compound; symmetry; functional; remark; formation energy per atom [eV per atom]
AlBNSb; P-6m2, no. 187; PBE+D3(BJ); -; 0.37
Mn2AlP2; Cmmm, no. 65; r2SCAN meta-GGA; doubtful: it includes the strain energy of another functional's geometry; 0.02